First-principles data

Calculations on K on Ge's site in alpha-GeSe (Pnma) with DD-RSH-CAM (remark: this charge state isn't settled) yield a shortest K–Se bond length, q = -1 of 3.07 Å and a distance of the K atom from the lattice site, charge -1 of 0.55 Å.
Calculations on Mg-site K in MgZn7Se8 (F-43m, cubic) (ordered alloy) with r²SCAN yield a shortest K–Se bond length, q = +1 of 2.90 Å, a distance of the K atom from the lattice site, charge +1 of 1.17 Å, a shortest K–Se bond length, q = 0 of 2.79 Å, a distance of the K atom from the lattice site, charge 0 of 0.56 Å, a shortest K–Se bond length, q = -1 of 2.84 Å and a distance of the K atom from the lattice site, charge -1 of 0.28 Å.